{"compound": "Cu₃Au", "space_group": "Pm3̄m", "system": "γ-line for a rigid shift of 1/2[11̄0] on the (111) plane, cut at d = 2.09 Å, normal strain ε⊥ = −3% (tension positive), with the work term of the constant normal stress included", "method": "DFT-r2SCAN", "remark": "not checked against measurements", "unstable stacking fault energy γ_usf with in-plane relaxation also allowed [mJ/m²]": 376, "position of the unstable stacking fault as a fraction of the slip vector (normal and lateral relaxation)": 0.73}
{"compound": "aluminum arsenide (AlAs)", "space_group": "F4̄3m", "system": "γ-line for a rigid shift of 1/6[112̄] on the (111) plane, slip between the narrowly spaced planes (glide set), 2×10²⁰ conduction electrons per cubic centimetre", "method": "HSE06 on r2SCAN geometries", "remark": "not checked against measurements", "γus (normal relaxation only) [mJ/m²]": 1353, "γ-surface energy at the full slip vector, atoms relaxed only perpendicular to the slip plane [mJ/m²]": 29.3}